Calculated properties

We ran r2SCAN+rVV10 on non-crystalline Si$_{32.5}$Ca$_{3.2}$O$_{56.6}$N$_{7.7}$ (remark: a learned potential made the glass; the cells have voids) and found that its average Born dynamical charge of calcium is 2.34 e, its average Born dynamical charge of nitrogen is -1.94 e, its average Born dynamical charge of oxygen is -1.69 e and its average Born dynamical charge of silicon is 3.17 e.

We ran r2SCAN+rVV10 on amorphous Sb36Te38Se26 (remark: a learned potential made the glass) and found that its average Born dynamical charge of antimony is 3.60 e, its average Born dynamical charge of selenium is -2.58 e and its average Born dynamical charge of tellurium is -1.64 e.